DFT (r2SCAN) run on ZrTiNb8 (space group P4/mmm) finished: calculated VBM–CBM gap = 0.00 eV